Computed values

As4Te5 in P21/m, at 2 GPa | HSE06+D3 | lattice constant a 7.695 Å | lattice constant b 8.387 Å | lattice constant c 8.456 Å | density 5.826 g/cm³ | mean distance to the nearest neighbour 2.562 Å | shortest distance from As to its first shell of neighbours 2.475 Å
FeCu2Au in R-3m | PBEsol+DMFT | calculated band gap 0.0 eV
Cu3NbTe4 in I-42m | PET-OMAD-S (machine-learned potential) | energy of formation 0.0 eV per atom
Pt2Ga2Sn in P-3m1 | HSE12 | lowest optical phonon at the zone centre (negative if imaginary) 65.43 cm⁻¹
Rb2AgBiBr6 in Fm-3m | HSE06@PBE | calculated band gap 2.1 eV
Rb2KCu3Bi2 in R-3m | SOGGA (remark: doubtful) | mean electron mass 0.40 electron masses
hcp Cd, at 1.5 GPa | PET-OMAD-S (machine-learned potential) (remark: without LO-TO splitting) | top optical phonon 115 cm⁻¹
Hf2TiSiO8 in P2/m, at 9 GPa | GLLB-SC | hole mass (harmonic mean over directions) 1.785 m_e
KHg4Bi3 in P4/mmm | DFT (LDA) | density of states within about 0.2 eV of the Fermi level 0.419 states/eV per atom
SrIr3Al2 in P6/mmm | DFT (LDA) (remark: doubtful) | density of states within about 0.2 eV of the Fermi level 0.506 states/eV per atom
U4B3C5 in Pmm2, +3.6% uniaxial strain along [100], other dimensions held | DFT-HSE06 | density of states within about 0.4 eV of the Fermi level 0.700 states/eV per atom
LaZnGa2 in Cmcm | MACE-MPA-0 (machine-learned potential) (remark: without LO-TO splitting) | top optical phonon 217 cm⁻¹
Ti3Te4 in C2/m, at 3 GPa | DFT-r2SCAN | density of states within about 0.2 eV of the Fermi level 0.742 states/eV per atom
RbLiPtF6 in P-31c | AM05 (remark: doubtful) | hole mass (harmonic mean over directions) 7.382 m_e
MnFe4Pt3Pd4 in Pmmm, +1.5% shear strain between [100] and [010] | DFT-HSE06 (remark: not the ground state) | density of states within about 0.4 eV of the Fermi level 0.331 states/eV per atom | spin polarisation near the Fermi level -31.27 % | largest spin moment on one atom 4.252 μB
Ti4Ru2NiAl9 in P4mm | DFT (LDA) (remark: doubtful: it includes the strain energy of another functional's geometry) | energy of formation -0.4 eV per atom